Simulation summary

When a Zn atom (with a share of the trapped electrons; neighbours O at 1.92 and 1.98 Å; nearest metal Zn at 2.40 Å; 2.07 Å from the defect) at an O vacancy holding one H (charge -1; as H on metal; the missing O was bonded to 1 In and 3 Zn; nearest metals Zn at 1.9 Å, Zn at 2.1 Å, In at 2.3 Å, Zn at 2.4 Å and Zn at 2.8 Å) in amorphous indium-zinc oxide (1:2 In:Zn) is calculated with LAK ΔSCF on r²SCAN geometries (remark: not checked against measurements; a learned potential made the glass; it may ionize in a larger cell; metals trap two of the electrons, and in HSE06 such forms are almost never as stable as charge +1; without the cell's charged background, about 0.2 eV higher per unit of positive charge), the Zn 2p core-level binding energy shift relative to the Zn average in the defect-free film is -0.10 eV. We ran LAK ΔSCF on r²SCAN geometries on a Zn atom (with a share of the trapped electrons; neighbours O at 1.96, 2.07 and 2.26 Å; nearest metal Zn at 2.45 Å; 1.64 Å from the defect) at an O vacancy (charge 0; the missing O was bonded to 4 Zn; nearest metals Zn at 1.6 Å, Zn at 1.8 Å, Zn at 1.8 Å, Zn at 2.9 Å and Zn at 3.1 Å) in amorphous indium gallium zinc oxide with an atomic ratio of In:Ga:Zn = 1:3:6 (remark: not checked against measurements; a learned potential made the glass) and found that its Zn 2p core-level binding energy shift relative to the Zn average in the defect-free film is 0.44 eV. We ran r²SCAN ΔSCF on a Zn atom (with a share of the trapped electrons; neighbours O at 1.94, 1.99 and 2.09 Å; nearest metal Ga at 2.45 Å; 1.84 Å from the defect) at an O vacancy (charge 0; the missing O was bonded to 1 In, 1 Ga and 1 Zn; nearest metals Ga at 1.7 Å, Zn at 1.8 Å, Zn at 2.6 Å, In at 2.9 Å and Ga at 3.7 Å) in amorphous indium gallium zinc oxide with an atomic ratio of In:Ga:Zn = 2:1:2 (remark: not checked against measurements; a learned potential made the glass) and found that its Zn 2p core-level binding energy shift relative to the Zn average in the defect-free film is -0.26 eV. We ran r²SCAN ΔSCF on a metal with a share of the trapped electrons at an O vacancy holding one H (charge -1; with two electrons trapped on metals) in amorphous indium-zinc oxide (1:5 In:Zn) (remark: not checked against measurements; a learned potential made the glass; without the cell's charged background, about 0.2 eV higher per unit of positive charge; most sites may ionize in a larger cell; some sites include a lasting rearrangement of the glass; most sites are probably less stable than at charge +1) and found that its mean Zn 2p binding energy of the 4 sites bound to 2 O minus that of all Zn atoms in the defect-free film is 0.35 eV, its mean Zn 2p binding-energy shift of the 4 sites coordinated by 2 O and 1 H, referenced to the mean for Zn in the defect-free film is 0.54 eV and its mean Zn 2p binding energy of the 13 sites bound to 3 O minus that of all Zn atoms in the defect-free film is 0.00 eV.